Calculated properties

Sn3Ge3Se5Te (P3m1)
functional: MACE-MPA-0 (machine-learned potential)
remark: without LO-TO splitting
highest phonon wavenumber at q = 0 (without LO–TO splitting): 184 1/cm

Hf2TaSe3Te3 (P3m1)
functional: rev-vdW-DF2
formation energy per atom: -0.9 eV atom⁻¹

scandium(III) selenide (Sc2Se3) (Fddd), +3% uniaxial deformation along [001]
functional: r²SCAN
remark: doubtful
electron effective mass: 0.46 m_e

HfIrSn (Pnma)
functional: GGA-PBEsol
volume: 19 Å³/atom

Hg4LaZn intermetallic (Pmma)
functional: PET-OMAD-S (machine-learned potential)
K0: 60 GPa

Li4HF3 (Pm-3m), +1.5% strain along [111], no Poisson relaxation
functional: WC
calculated bandgap: 6.7 eV

Ta3Ni (Cmmm), at 8 GPa
functional: GGA-PBEsol
volume: 15 Å³/atom

Y4N2STeSe (P-1), P-1 ordered phase, 80% dissimilar pairs
functional: HSE
mass density: 4.992 g/cm3
average nearest-neighbour interatomic distance: 2.402 Å
cell length a: 7.036 Å
cell length b: 7.915 Å
lattice parameter c: 7.992 Å

C4H20Cl6Ir2O6 (P-1), -3% uniaxial strain along [100]
functional: PET-OMat-S+D3(BJ) (machine-learned potential)
volume: 11 Å³/atom

Au6Cd intermetallic (R-3)
functional: GGA-PBEsol
volume: 17 Å³/atom

UFe2In intermetallic (Fm-3m)
functional: GGA-PBEsol
remark: doubtful; without LO-TO splitting
highest phonon wavenumber at q = 0 (without LO–TO splitting): 186 1/cm

dinickel boride (Ni2B) (P63/mmc)
functional: MACE-MPA-0 (machine-learned potential)
formation energy per atom: -0.1 eV atom⁻¹
measured: Ni2B (tetragonal, I4/mcm): formation enthalpy -63.8 kJ/mol, or -0.22 eV/atom (298 K)